formula & space group & case & functional & remark & result \\
\hline
ZrSiO4 & I41/amd & F on O's site next to a vacancy of O, charge -2, spin 1/2, about Cs symmetry, nucleus: F with 2 Zr at 2.08 to 2.26 Å, part of the defect, 4.32 Å from the atom with the most spin & HSE06 & in a test radical the isotropic part was over 25% off the all-electron value & smallest-magnitude ¹⁹F HFC tensor principal component -32.8 MHz; principal value of A(¹⁹F) with the second-largest magnitude -36.0 MHz; principal value of A(¹⁹F) with the largest magnitude -46.0 MHz; core-polarisation correction to a$_{iso}$(¹⁹F) 1.61 MHz \\
rhombohedral lanthanum aluminate & - & tungsten at an interstitial site & r2SCAN with HSE06 band edges & a lower state may be missing & ZPL energy for electron capture by the +3 charge state 2.70 eV; structural relaxation energy after a defect of charge +3 captures an electron 1.67 eV; average vibrational quantum for electron capture by a centre of charge +3 39 meV; classical barrier height E$_b$ for radiationless electron capture at defect charge +3 0.16 eV; spectral width of the emission at T = 300 K (e⁻ capture, initial q = +3) 0.75 eV \\
surface reaction Si$_3$H$_8$(ad) → SiH$_3$SiHSiH$_3$(ad) + H(ad) on the Si termination of C54-TiSi$_2$(111) in the presence of 8.8 preadsorbed Br atoms per nm² & - & slab area 1.36 × 10⁻¹⁴ cm² per cell & rev-vdW-DF2 & this method missed its lab check on clean surfaces' barriers; the surface itself rearranges; the layer rearranges into a lower form than its reference; it may split as it lands; the layer has a lower arrangement that the search missed; counts from the reactant's rearranged layer; the top may be too high, as its layer is in a higher form than the reactant's; the search may have missed a lower arrangement of the layer; may include a further rebuilding of the surface; the layer is metastable & E$_a$ from the adsorbed reactant 1.98 eV \\
the intermediate in the aqueous cleavage of the In-P bond of In(OH)2(H2O)-PH2 (a cluster model of InP) by acid hydrolysis with H3O⁺ & - & 1 further explicit water, etchant at 1 mol/L, hydrolysis; at this point: with the bond whole and no new group other than water on the metal & B3LYP-D4/C-PCM & - & d(In–P) for the bond to the leaving group 2.727 Å \\
1T-hafnium disulfide & P$\bar{3}$m1, no. 164 & sulfur-site tellurium, chemical potentials referenced to the elemental phases & HSE06 & not checked against measurements & defect formation energy at mid-gap 1.43 eV; stable charge state q at midgap E$_F$ 0.00 e; defect formation energy of the +4 charge state for E$_F$ at the valence band edge -0.06 eV; defect formation energy of the 0 charge state for E$_F$ at the valence band edge 1.43 eV \\
gas-phase reaction CH3CH2NH2 → C2H4 + NH3 & - & - & PBE0-D3(BJ) & the same calculation in ωB97M-V missed its lab check on main-group barriers & ΔH‡(298 K), single step 273.1 kJ/mol; transition-state entropy relative to reactants at 298 K and 1 bar, one step 1 J/(mol K) \\
gas-phase dissociative ionization e⁻ + Pt(OH)(dmap) → Pt(dmap)⁺ + OH + 2 e⁻ & - & dmap: 1-dimethylamino-2-propoxo & B2GP-PLYP-D3(BJ)//ωB97X-D3(BJ) & not checked against measurements & 0 K thermochemical limit for the reaction 10.27 eV \\
aqueous complex formation ([Ti(C$_5$H$_7$O$_2$)(OH)(H$_2$O)$_3$]^2+ + C$_5$H$_8$O$_2$ = [Ti(C$_5$H$_7$O$_2$)$_2$(H$_2$O)$_2$]^2+ + 2 H$_2$O) & - & ligand, in any protonation state: acetylacetonate & r2SCAN-D4/SMD//B3LYP-D4 with no outer waters & not checked against measurements, and ωB97M-V/SMD's mean absolute error on binding constants is 9.3 log units & log K at 25 °C 4.5 \\
GaAs (gallium arsenide) & - & hydrogen at an interstitial site next to gallium-site boron, charge 0, spin 1/2, about C3v symmetry, nucleus: As with 4 Ga at 2.44 to 2.46 Å, 3.74 Å from the atom with the most spin, mean of 3 alike & r2SCAN on HSE06 geometries & the isotropic part lacks core polarization; in a test radical the isotropic part was over 25% off the all-electron value & ⁷⁵As isotropic hyperfine coupling constant a$_{iso}$ 53.4 MHz; b(⁷⁵As) (anisotropic hf term, A∥ = a + 2b) 9.32 MHz \\
hydroxylated bixbyite In$_2$O$_3$(111) with 3.4×10¹⁴ cm⁻² bridging OH groups & - & reaction O-SnCl3* + H2O → O-SnCl2(OH)* + HCl (co-reactant's ligand exchange; following O-H* + SnCl4 → O-SnCl3* + HCl; the grafted Sn is bonded to one O and one OH of the surface), slab model with a 1.78 nm² lateral cell & ωB97M-V//r2SCAN+rVV10 & r2SCAN+rVV10 missed its lab check on barriers; no saddle was found; the barrier may be largely the molecule's release from another site & activation barrier from the adsorbed state 1.62 eV \\
4H-SiC & P63mc & Cl on C's site next to interstitial H, on the hexagonal site of C, net spin 0 μB at charge 0 and 1 μB at charge -1 & DD-r2SCAN & a lower electronic state was found; the carrier changes its orbital on the way; depends on the cell's size; from an extrapolated curve; such barriers missed their lab check, and real ones can be far lower & electron capture barrier E$_b$ (classical, CCD, initial charge state q = 0) 0.02 eV \\
Ni$_2$Si (dinickel silicide) & Pnma, no. 62 & vacancy-assisted scandium migration, Ni sublattice, paired with V_Ni, lattice parameters b < a < c, rich limits at the elemental references or the onset of spontaneous vacancy formation, other compounds not considered & r2SCAN & this method missed its lab check; diffusion in real samples may be far faster & activation energy for diffusion including vacancy formation in the nickel-rich limit 2.72 eV; activation energy for diffusion including vacancy formation in the silicon-rich limit 1.93 eV \\
amorphous In-Ga-Zn-O (In:Ga:Zn = 5:1:6) & - & In atom (neighbours O at 2.09 and 2.14 Å; H at 2.02 Å; nearest metal Zn at 3.24 Å; 1.59 Å from the defect) with the most spin in its sphere at an O vacancy holding one H (charge 0; as H on metal; the missing O was bonded to 2 In and 2 Zn; nearest metals In at 1.6 Å, In at 2.1 Å, Zn at 2.3 Å, Zn at 3.1 Å and Zn at 3.5 Å) & LAK on r2SCAN geometries & not checked against measurements; a learned potential made the glass; it may ionize in a larger cell; the isotropic part lacks core polarization; this form is never the stable one in HSE06 & isotropic ¹¹⁵In HFCC 7740 MHz; ¹¹⁵In hyperfine coupling tensor principal component (smallest in magnitude) 7640 MHz; A$_{mid}$(¹¹⁵In) (hyperfine principal value of intermediate magnitude) 7644 MHz; largest-magnitude eigenvalue of the In-115 hyperfine matrix 7936 MHz \\
unpassivated Si(100) with a p(2×2) buckled-dimer reconstruction & - & reaction AlMe2* → AlMe* + Me* (further dissociation; following AlMe3 → AlMe2* + Me*; the grafted Al is bonded to two Si of the surface), simulation box cross-sectional area: 1.18 nm2 & r2SCAN+rVV10 & not checked against measurements & energy barrier 0.55 eV; reverse barrier 1.36 eV \\
amorphous In-Ga-Zn-O (In:Ga:Zn = 1:3:2) & - & O atom (bonded to 2 Ga and 1 Zn; 3.06 Å from the defect) at interstitial H (charge -1; as H on metal; nearest metals Ga at 1.6 Å, Zn at 2.3 Å, Zn at 2.4 Å, Ga at 2.7 Å and Zn at 3.1 Å) & HSE06 on r2SCAN geometries & such values missed their lab check; a learned potential made the glass; usually not the lowest form at this charge; the sign means little, as η is near 1 & ¹⁷O quadrupolar coupling constant C_Q 4.59 MHz \\
NbN (niobium nitride) & P$\bar{6}$m2, no. 187 & vacancy-assisted yttrium migration, Nb sublattice, paired with V_Nb, rich limits at the elemental references or the onset of spontaneous vacancy formation, other compounds not considered & PBEsol on r2SCAN geometries & the same calculation in r2SCAN missed its lab check; diffusion in real samples may be far faster & activation energy for diffusion including vacancy formation in the niobium-rich limit 6.13 eV; activation energy for diffusion including vacancy formation in the nitrogen-rich limit 3.47 eV \\
MoSi$_2$ (molybdenum disilicide) & - & [3$\bar{3}$1] step on the (110) surface, C11b type, unreconstructed surface, single-layer step & RPBE on rescaled PBEsol geometries & not checked against measurements; fitted to a few narrow terraces & step-step repulsion strength A (energy per length A/w² at step spacing w) 385 meV Å \\
fluorinated monoclinic HfO$_2$($\bar{1}$11) surface (18.3 F/nm²) & - & O atom (bonded to C; one of 5 alike) of intact adsorbed W(CO)6, areal coverage of 0.76 per square nanometer & r2SCAN ΔSCF on r2SCAN+rVV10 geometries & its lab check passed, but had no case like this; the surface is metastable, as it has a lower form; a bond of the surface opens & O 1s core-level binding energy (CLBE, from the surface's pre-adsorption vacuum level, aligned to one measured peak) 539.61 eV; O 1s chemical shift referenced to the substrate's own O 1s line 1.78 eV; ΔBE_initial(O 1s) vs. substrate peak 1.07 eV; final-state term of ΔE$_B$(O 1s) relative to the substrate peak 0.71 eV \\
OH-terminated α-cristobalite SiO$_2$(101) with 4.9 single Si-OH groups per nm² & - & band of the rock of CH3 bonded to C (mixed with the skeletal bend at C bonded to three C and O; skeletal bend at Hf bonded to two Cl and three O; the 5th highest in wavenumber of 5 such; one mode per cell) at the reacting site after the step O-HfCl3* + tBuOH → O-HfCl2(OtBu)* + HCl (earlier: HfCl4 binds at O-H and loses Cl as HCl), computational cell 1.6 nm² in area & PBEsol & not checked against measurements; the product may have lower forms; rough, from few k-points & total in-plane IR intensity per cell (both components added) 1.9 km/mol \\
amorphous Al2O3 between Mo(110) electrodes with 6.2 more O per nm² & - & Al on Mo's site (1.0 Å outside the electrode's outer plane; nearest its centre are Al at 0.0 Å, O at 1.8 Å and O at 1.9 Å) in a stack & PBEsol on r2SCAN geometries & atoms' shifts narrowly missed their lab check; one small model of the interface; the stack has a lower, rebuilt form & initial-state O 1s binding energy shift due to the defect, for a single atom 1.8 Å from the defect centre -0.36 eV; defect-induced chemical shift of the oxygen 1s binding energy (initial state, one atom, lower-valued of 2 environments at 1.9 Å from the defect centre) -0.10 eV; initial-state O 1s core-electron binding energy shift (ΔCEBE) induced by the defect on one atom lying 1.9 Å from its centre, the higher in value of 2 classes at that radius 0.23 eV; initial-state Mo 3d binding energy shift due to the defect, for a single atom 2.7 Å from the defect centre -0.21 eV; initial-state Al 2p binding energy shift due to the defect, for a single atom 2.8 Å from the defect centre 0.15 eV; initial-state Mo 3d binding energy shift due to the defect, for a single atom 2.8 Å from the defect centre -0.13 eV \\
Mn at the hcp Ru Σ7(0001) twist boundary & - & replacing Ru, 2.26 solute atoms per nm² & r2SCAN + Landauer transport & this method missed its lab check on pure metals' clean boundaries; the functionals differ widely on the added resistance; what a magnetic solute adds depends strongly on the functional; may not be converged & spin-up specific resistance 1.40 fΩ m²; AR_↓ 1.51 fΩ m² \\
the reaction Ta(CH3O)(NH2)* + H* → Ta(NH2)* + CH3OH* on N-terminated ε-TaN(10-11) & - & - & RPBE//rev-vdW-DF2 & the saddle is only one stage's, and another may be higher; DFT didn't follow the whole path & activation barrier from reactants adsorbed at infinite separation 3.04 eV \\
amorphous HfO2 on amorphous InGa3Zn2O8 & - & O atom (bonded to 1 Ga at 1.90 Å, 1 Zn at 1.99 Å and 1 Hf at 2.03 Å; 3.1 Å from the defect's centre; 0.2 Å into the amorphous InGa3Zn2O8 from the interface) at a Ga vacancy with added 3 H (charge 0; 2.5 Å into the amorphous InGa3Zn2O8 from the interface) in a stack & r2SCAN ΔSCF on HSE06 geometries & atoms' shifts narrowly missed their lab check; one small model of the interface & oxygen 1s binding energy minus its average over the interior of the amorphous InGa$_3$Zn$_2$O$_8$ lacking the defect -0.66 eV \\
antiferrodistortive strontium titanate & - & titanium-site rhenium, N↑ − N↓ equivalent to 0 μB at q = +3 and 1 μB at q = +2 & HSE06 & depends on the cell's size; may include a distortion of the host itself; such values missed their lab check & structural relaxation energy of the q = +3 state from the atomic positions of the q = +2 state 0.96 eV; Huang–Rhys factor S for relaxation in charge state +3 from the geometry of charge state +2 18; effective harmonic phonon energy of the q = +3 potential energy curve in the +3/+2 configuration coordinate diagram 44 meV; structural relaxation energy of the q = +2 state from the atomic positions of the q = +3 state 0.94 eV; Huang–Rhys factor S for relaxation in charge state +2 from the geometry of charge state +3 18; effective harmonic phonon energy of the q = +2 potential energy curve in the +3/+2 configuration coordinate diagram 43 meV \\